{"compound": "GaAl2B2N5", "space_group": "Cm", "method": "DFT-PBEsol", "electron effective mass [m0]": 0.41}
{"compound": "ZnMgCdSSe2", "space_group": "Cc", "method": "TASK", "electron effective mass [m0]": 0.23}
{"compound": "ordered Sc0.5In0.25Al0.25N", "space_group": "P2/m", "method": "DFT-PBEsol", "electron effective mass [m0]": 0.49}
{"compound": "HfSn2S6", "space_group": "R-3", "method": "rVV10", "electron effective mass [m0]": 0.50}